DFT results

With HSE06//r2SCAN+rVV10, we obtain for hydroxyl-terminated monoclinic-phase ZrO2(-111) carrying 4.5 bridging OH groups per nm² (1.33 nm² cell) a highest occupied level of the slab (relative to vacuum) of -7.20 eV and a lowest unoccupied level of the slab (relative to vacuum) of -1.72 eV.
Calculations on an Al vacancy near the interface of Si3N4 on the polar faces of Al0.25Ga0.75N (5.8 Å into the Al0.25Ga0.75N from interface 1, the metal face, (0001), of Al0.25Ga0.75N against Si3N4, at a site bonded to 4 N) with HISS (remark: one site in one model; a metastable level in HSE06; a broken-symmetry spin state; the same calculation in HSE06 missed its lab check) yield a transition level above valence band of Al0.25Ga0.75N (+1/0) of 1.48 eV.
With ωB97M-V with measured sublimation enthalpies, we obtain for the reaction Ir(EtCp)(chd)(g) + 9/2 CH3OH(g) → Ir(s) + 13/2 C2H4(g) + 9/2 HCHO(g) (chd: 1,3-cyclohexadiene) (remark: this method missed its lab check) a reaction enthalpy at 298 K of 5.95 eV.
With ωB97M-V/SMD//B3LYP-D4, we obtain for the aqueous cleavage of the Si-N bond of Si(OSi(OH)3)(OH)2-NHSiH3 (a cluster model of nitride with silica on it) by HF2⁻ with NH4⁺ (3 further explicit waters, etchant at 1 mol/L, its parts already together, associative path) (remark: this method missed its lab check; ωB97M-V's Si-N barriers are far below those from measured etch rates) a gas-phase electronic part of the Gibbs energy barrier at 25 °C of -46.1 kJ/mol, a continuum solvation part of the Gibbs energy barrier at 25 °C of -1.8 kJ/mol, a zero-point part of the Gibbs energy barrier at 25 °C of 25.7 kJ/mol, a thermal enthalpy part of the Gibbs energy barrier at 25 °C of -7.7 kJ/mol and an entropic (-TΔS) part of the Gibbs energy barrier at 25 °C of 72.9 kJ/mol.
Calculations on Zr_Al in the outermost atomic layer of Al(111) with RPBE on rescaled rev-vdW-DF2 geometries (remark: the same calculation in rev-vdW-DF2 missed its lab check on pure metals) yield a substitution energy (Zr taken from solid Zr, Al returned to solid Al) of -0.89 eV and a segregation energy (from the like site 4.7 Å deep, negative if this site is favored) of 0.42 eV.
Calculations on Al,Ta co-doped antipolar orthorhombic Pbca Hf0.5Zr0.5O2 with 6.25% Al and 6.25% Ta on the cation sites (clamped to the polar phase's (001) plane at 0% biaxial strain, in its own lowest orientation, one quasi-random Hf14Zr14Al2Ta2O64 cell) with r2SCAN+rVV10 (remark: not checked against measurements) yield a shortest edge of the pseudocubic cell of 4.973 Å, a middle edge of the pseudocubic cell of 4.998 Å and a longest edge of the pseudocubic cell of 5.252 Å.
Calculations on a C dopant on a Sb site in BiSbTe3 in No. 10 (an ordered alloy) with r2SCAN+rVV10 yield a Bader charge of the C atom (defect charge +1) of -0.99 e, a Bader charge of the C atom (defect charge 0) of -1.00 e and a Bader charge of the C atom (defect charge -1) of -0.76 e.
Calculations on the band of the bend of OH bonded to Si (mixed with the Si-O stretch of OH bonded to Si; motion of the slab's own bonds; 3 modes per cell) at the reacting site after the step Ga-O-H* + HfCl4 → Ga-O-HfCl3* + HCl (earlier: GaMe3 binds at O-H and loses Me as CH4, then H2O replaces the grafted group's Me with OH, releasing CH4 (twice)) on (101)-oriented alpha-cristobalite SiO2 with 4.9 Q3 Si-OH surface sites per nm² (1.6 nm² cell) with rev-vdW-DF2 (remark: not checked against measurements; the product may have lower forms) yield an infrared intensity (per cell, field normal to the surface) of 180 km/mol.
Calculations on a Sc–B defect pair (Sc_Si–B_C) in 4H-silicon carbide (4H polytype, charge 0, on the C site with 4 Si at 1.88 to 1.90 Å and the Si site with 4 C at 1.88 to 1.89 Å) with r2SCAN yield a Bader charge of C (one atom 3.5 Å from the defect's centre, the higher in value of 2 sorts there) of -2.62 e, a Bader charge of C (one atom 3.6 Å from the defect's centre) of -2.65 e, a Bader charge of Si (one atom 4.1 Å from the defect's centre) of 2.75 e and a Bader charge of Si (one atom 4.7 Å from the defect's centre) of 2.72 e.
Calculations on one Se atom on a suspended h-BN monolayer with an SW defect (the relaxed defect's two sides differ, and one is called the upper) with r2SCAN+rVV10 (remark: r2SCAN+rVV10 missed the one such barrier measured; bonds of the sheet break open; new bonds form within the sheet; a lower site may be missing; the atom heals the defect; the atom probably desorbs more easily than it passes) yield a barrier to pass through the sheet from where it lands (from above) of 3.35 eV and a barrier to pass through the sheet from where it lands (from below) of 3.35 eV.
With r2SCAN-D4//ωB97X-D3(BJ), we obtain for the product complex of the gas-phase ligand exchange Cu(P(CH3)3)(acac) + SiH2Cl2 → Cu(P(CH3)3)Cl + SiH2ClOC(CH3)(CHC(CH3)(O)) (singlet; acac: acetylacetonate) (remark: not checked against measurements) an enthalpy at 298 K relative to the separated reactants of -77.8 kJ/mol.
With HSE06-D3(BJ)//r2SCAN+rVV10, we obtain for the etch step (*N)2(*NH)SiCl + H2O(g) → (*N)2(*NH)Si(OH) + HCl(g) (H2O replacing Cl) on β-Si3N4(0001) with NH2 and NH coverages of 6.0 and 6.0 nm⁻² (1.50 nm² cell) a calculated gap of the thin slab with its surface states (before the step) of 4.36 eV, a highest occupied level of the slab (before the step, relative to vacuum) of -5.13 eV, a lowest unoccupied level of the slab (before the step, relative to vacuum) of -0.77 eV, a calculated gap of the thin slab with its surface states (after the step, with any gaseous product gone) of 4.16 eV, a highest occupied level of the slab (after the step, with any gaseous product gone, relative to vacuum) of -4.97 eV and a lowest unoccupied level of the slab (after the step, with any gaseous product gone, relative to vacuum) of -0.81 eV.
Calculations on the recoil ejection of Pd from the surface of pristine Pd(100) (kick along the outward normal to the Pd atom, which has 8 Pd-Pd bonds to the surface and is outermost, 1.21 nm² cell at 0 K) with r2SCAN yield a mean length of its Pd-Pd bonds to the surface (before the kick) of 2.75 Å, a Bader charge of the kicked Pd (before the kick) of -0.03 e and a mean Bader charge of the Pd bonded to it (before the kick) of 0.00 e.
Calculations on Zn on Si's site next to interstitial Cr in diamond cubic Si in Fd-3m (charge 0, spin 2, about Cs symmetry, nucleus: Si with 3 Si at 2.34 to 2.38 Å, 1 Zn at 2.43 Å and 1 Cr at 2.70 Å, 2.7 Å from the atom with the most spin) with DD-PBE0 on HSE06 geometries (remark: the isotropic part lacks core polarization) yield an isotropic ²⁹Si hyperfine coupling a of -0.73 MHz and an axial ²⁹Si hyperfine coupling b (A∥ = a + 2b) of -2.47 MHz.
With harmonic transition-state theory on r2SCAN+rVV10//rev-vdW-DF2, we obtain for RhCl(CO)2* → Rh(CO)2* + Cl* on Rh(111) precovered with 5.0 C2H5/nm² (1.01 nm² cell) (remark: the same calculation in rev-vdW-DF2 missed its lab check on clean surfaces' barriers; the slab's lower magnetic state isn't used; may be too fast, as any rise to the separated fragments isn't counted) a log10 of the reaction probability per collision from the gas (300 °C, if the layer doesn't block it) of 0.0.
With r2SCAN on HSE06 geometries, we obtain for a Na dopant on a Ga site in zincblende gallium(III) arsenide (charge -1, spin 1/2, about C3v symmetry, nucleus: As with 3 Ga at 2.40 to 2.41 Å and 1 Na at 2.65 Å, 4.55 Å from the atom with the most spin, mean of 3 alike) a quadrupole coupling eQVzz/h of ⁷⁵As of -120 MHz and a net spin on the atom (in its Voronoi cell) of 0.018 electrons.
With LDA, we obtain for sphalerite-structure AlN:(Sr,Zr) with 12.5 at.% Sr and 12.5 at.% Zr relative to all cations (stress-free, one quasi-random Al36Sr6Zr6N48 cell) (remark: the same calculation in HSE06 missed its lab check) a calculated band gap (counting any defect levels) of 1.52 eV.
Calculations on a Ge atom (bonded to 4 O at 1.72 to 1.74 Å; 4.9 Å into the amorphous GeO2 from the interface) in a stack of GeO2 on Ge(001) with HSE06 (remark: one small model of the interface) yield an intrinsic-atomic-orbital (IAO) charge of Ge (ground state) of 1.67 e.
Calculations on one V atom on free-standing monolayer h-BN with a 21.8° tilt boundary of pentagons and heptagons, with N-N bonds with rev-vdW-DF2 on r2SCAN+rVV10 geometries (remark: not checked against measurements; a trap on the path costs more to leave; from below, a trap on the path costs more to leave) yield a barrier to pass through the sheet from where it lands (from above) of 0.77 eV and a barrier to pass through the sheet from where it lands (from below) of 0.73 eV.
Calculations on the reaction Al(CH3CH(CH2)CH3)2(CH2CHCH2)* → Al(CH3CH(CH2)CH3)2* + CH2CHCH2* on Al-terminated Ni2Al3(10-11) with harmonic transition-state theory on rev-vdW-DF2 (remark: this method missed its lab check on barriers) yield a log10 of the forward rate constant in s⁻¹ (200 °C) of 12.2, a log10 of the forward rate constant in s⁻¹ (300 °C) of 12.3, a log10 of the forward rate constant in s⁻¹ (400 °C) of 12.4, a log10 of the backward rate constant in s⁻¹ (300 °C, per site at unit coverages) of 7.3 and a log10 of the reaction probability per collision from the gas (300 °C) of 0.0.
Calculations on the reaction W-O + H2O → W-OH + H-O of one molecule with one W-O bond in amorphous WO3 (at one 1.94 Å bond picked as typical, with the attacked W bonded to 6 O, and the leaving O to 2 W at an angle of 121° to the bond, at the transition state) with r2SCAN+rVV10 (remark: a learned potential made the glass; its cells are open ones, with large voids; the highest of 2 saddles; a higher saddle may lie on the way) yield a distance from the attacked W to the leaving O of 2.98 Å, a distance from the attacked W to the molecule's O of 2.16 Å, a distance from the molecule's O to the transferred H of 1.00 Å and a distance from the leaving O to the transferred H of 1.54 Å.
Calculations on the V_Al defect at the 30° Shockley partial with As core in AlAs (aluminum arsenide) in No. 216 (Burgers vector 1/6⟨112⟩, line along ⟨110⟩, glide plane (111), core structure: glide set, with its core atoms paired along the line, one defect per 16.1 Å of line) with r2SCAN (remark: this method missed its lab check in Si; includes the potential of a charged line, which depends on the cell) yield a binding energy to the dislocation (positive if they attract, charge -2) of 1.28 eV, a binding energy to the dislocation (positive if they attract, charge +1) of 1.54 eV, a binding energy to the dislocation (positive if they attract, charge -1) of 1.22 eV and a binding energy to the dislocation (positive if they attract, charge -3) of 1.21 eV.
Calculations on the 12 non-hydroxyl O atoms (those within 4 Å of the defect) at interstitial H (charge -1; as a hydroxyl; nearest metals Ga at 2.4 Å, In at 2.6 Å, Ga at 2.8 Å, In at 3.0 Å and In at 3.1 Å) in amorphous In-Ga oxide (In:Ga = 2:1) with r2SCAN (remark: not checked against measurements; a learned potential made the glass; metals trap two of the electrons, and in HSE06 such forms are almost never as stable as charge +1; without the cell's charged background, about 0.2 eV higher per unit of positive charge) yield a mean initial-state O 1s binding-energy shift (relative to the same atoms without the defect) of -0.24 eV.
With r2SCAN, we obtain for an O atom (bonded to 4 In at 2.21 to 2.25 Å) in amorphous In2O3 (defect-free, quenched sample 7) (remark: such values missed their lab check; a learned potential made the glass) a quadrupole coupling C_Q of ¹⁷O of 2.28 MHz and a field-gradient asymmetry η of 0.32.